Compound; Symmetry; Case; Theory; Remark; Result
Co3RhMn4; I4/mmm; (100) surface plane, 10.1 Å thick layer; DFT-PBEsol; -; "near-Fermi-level density of states (DOS, window half-width ≈ 0.2 eV) 1.052 states/eV per atom; near-E_F spin polarization 39.31 %; maximum atom-resolved spin moment 3.366 μB"
Al4Cu3; R-3m; (11-20) surface plane, 7.0 Å thick layer; TASK; -; near-Fermi-level density of states (DOS, window half-width ≈ 0.2 eV) 0.349 states/eV per atom
Ag2PtMg6; P-3m1; (10-10) surface plane, 12.2 Å thick layer; hybrid DFT (HSE06); doubtful; near-Fermi-level density of states (DOS, window half-width ≈ 0.2 eV) 0.264 states/eV per atom
Bi3Sr4Ba2O2; I4/mmm; (101) surface plane, 14.9 Å thick layer; hybrid DFT (HSE06); -; near-Fermi-level density of states (DOS, window half-width ≈ 0.2 eV) 0.503 states/eV per atom
Ir2CoNi; I-4m2; -; DFT (r2SCAN); -; "near-Fermi-level density of states (DOS, window half-width ≈ 0.2 eV) 1.140 states/eV per atom; Fermi-surface average of v_F 3.415 10⁵ m/s; Hill shear modulus 168.7 GPa; E_VRH 430.3 GPa; second-order elastic constant C11 456.9 GPa; second-order elastic constant C12 253.1 GPa"
Al2CuNi2Ti; Amm2; -; DFT-PBEsol; -; "near-Fermi-level density of states (DOS, window half-width ≈ 0.2 eV) 0.673 states/eV per atom; Hill shear modulus 59.65 GPa; E_VRH 159.2 GPa; Poisson's ratio (Voigt–Reuss–Hill average) 0.334; longitudinal sound velocity v_l (polycrystalline) 6.196 km s⁻¹; polycrystalline transverse sound velocity 3.092 km s⁻¹"
ZrVSnSe6; Cm; -; r²SCAN+D3(BJ); -; "near-Fermi-level density of states (DOS, window half-width ≈ 0.2 eV) 0.396 states/eV per atom; near-E_F spin polarization 61.29 %; maximum atom-resolved spin moment 1.439 μB"
Pt2B; Fddd; (010) surface plane, 4.3 Å thick layer; DFT-PBEsol; doubtful; near-Fermi-level density of states (DOS, window half-width ≈ 0.2 eV) 0.651 states/eV per atom
InAg2; -; (101) surface slab, parent-cubic {610} orientation, with a thickness of about 8 Å; BEEF-vdW; -; near-Fermi-level density of states (DOS, window half-width ≈ 0.2 eV) 0.384 states/eV per atom
NiPt2Co2Fe5; P4mm; (110) surface plane, 3.8 Å thick layer; r²SCAN+rVV10; -; "near-Fermi-level density of states (DOS, window half-width ≈ 0.2 eV) 0.743 states/eV per atom; near-E_F spin polarization -54.54 %; maximum atom-resolved spin moment 3.440 μB"
Nb2CN; P-6m2; -; v2-sregTM; -; near-Fermi-level density of states (DOS, window half-width ≈ 0.2 eV) 0.429 states/eV per atom
Pt3CoFe4; I4/mmm; (100) surface plane, 5.6 Å thick layer; hybrid DFT (HSE06); doubtful: the cells may be in different spin or electronic states, so their differences needn't come from the stated change; "near-Fermi-level density of states (DOS, window half-width ≈ 0.2 eV) 0.386 states/eV per atom; near-E_F spin polarization -26.91 %; maximum atom-resolved spin moment 3.534 μB"
Nb3Ge2; P4/mbm; (100) surface plane, 13.6 Å thick layer; HSE03; -; near-Fermi-level density of states (DOS, window half-width ≈ 0.2 eV) 0.438 states/eV per atom
ZnCrZr2; P4/mmm; (110) surface plane, 4.6 Å thick layer; DFT (r2SCAN); -; "near-Fermi-level density of states (DOS, window half-width ≈ 0.2 eV) 0.746 states/eV per atom; near-E_F spin polarization -7.85 %; maximum atom-resolved spin moment 3.356 μB"
Fe4MoTa; P-3m1; (10-10) surface plane, 4.0 Å thick layer; DFT (r2SCAN); -; "near-Fermi-level density of states (DOS, window half-width ≈ 0.2 eV) 1.076 states/eV per atom; near-E_F spin polarization -31.45 %; maximum atom-resolved spin moment 2.878 μB"
AlIn2Sb3; Cm; (010) surface plane, 11.5 Å thick layer; DFT (r2SCAN); -; near-Fermi-level density of states (DOS, window half-width ≈ 0.2 eV) 0.403 states/eV per atom